| formula | system | method | remark | electron barrier shift ΔΦ$_{e}$ at the upper interface (nonstoichiometric minus stoichiometric) [eV] |
|---|---|---|---|---|
| orthorhombic (Pca2_1) Hf$_{0.5}$Zr$_{0.5}$O$_{2}$(001) ferroelectric capacitor with N-terminated TiN(111) electrodes at zero bias | t = 8 cation layers, ordered alloy, B1 TiN strain-matched to the film, abrupt monodomain model, P = 0 for cubic fluorite, 1/2 excess O per outermost cation at the top interface, P pointing from top to bottom | LDA on r2SCAN+rVV10 geometries | not checked against measurements; an electrode reconstructed; an electrode reconstructed in the reference capacitor | 0.41 |
| orthorhombic (Pca2_1) Hf$_{0.5}$Zr$_{0.5}$O$_{2}$(001) ferroelectric capacitor with Ta-terminated TaN(111) electrodes at zero bias | 8 cation planes thick, ordered alloy, rock-salt TaN strained to fit the film, abrupt single-domain model, polarization counted from cubic fluorite, with 1/2 O added and 1/2 H added for each outermost cation at its top interface, polarized away from the top interface | RPBE on r2SCAN+rVV10 geometries | not checked against measurements; an electrode reconstructed; a band edge may be pinned at the Fermi level; an electrode reconstructed in the reference capacitor | -0.66 |